DFT results

According to r2SCAN+rVV10, Zr-for-Ti substitution at the (100) 180° domain wall of tetragonal PbTiO3 (a and b constrained to SrTiO3 substrate values, total defect charge q = 0, defect at x, y, z = (0.5, 0.5, 0.5) in the non-polar parent phase cell, one per 145 Å² of wall area) has a shortest bond length of Zr at its most favorable position at the domain wall of 2.02 Å, a Zr Bader charge at the energetically favored wall site of 2.65 e, a d_min(Zr) in the preferred domain of 1.96 Å and a Bader partial charge of the zirconium atom in its preferred domain of 2.63 e.
At the r2SCAN+rVV10 level, Zr in place of Ga at the 180° domain wall on (21-30) in wurtzite GaN (an IDB* with a kink every 2½ cells, whose step moves those kinks, charge +1, one defect per 87 Å² of wall) shows a shortest bond length of Zr at its most favorable position at the domain wall of 2.03 Å, a Zr Bader charge at the energetically favored wall site of 2.32 e, a d_min(Zr) in the preferred domain of 2.05 Å and a Bader partial charge of the zirconium atom in its preferred domain of 2.31 e.